Computed values

## m-HfO₂, Sn at the Hf position complexed with N at the O position (Sn_Hf–N_O), charge +2, spin 1/2, on the O site with 3 Hf at a mean 2.08 Å, about C1 symmetry, nucleus: Hf with 7 O at 2.03 to 2.25 Å, 3.08 Å from the atom with the most spin
DD-PBE0 on HSE06 geometries results
site spin magnetisation (Voronoi-cell integration): 0.010 electrons

## 4H-SiC, Rh interstitial defect (Rhᵢ), 4H polytype, charge +1, spin 1, about C3v symmetry, nucleus: Si with 4 C at 1.85 to 1.88 Å, 4.0 Å from the atom with the most spin, mean of 3 alike
hybrid DFT (HSE06) results
remark: the ground state is unsure
site spin magnetisation (Voronoi-cell integration): 0.030 electrons
integrated s spin density inside the atomic PAW sphere: 0.007 electrons
atomic p spin population ρ_p (PAW sphere): 0.019 electrons
d contribution to the site's PAW-sphere spin magnetisation: 0.001 electrons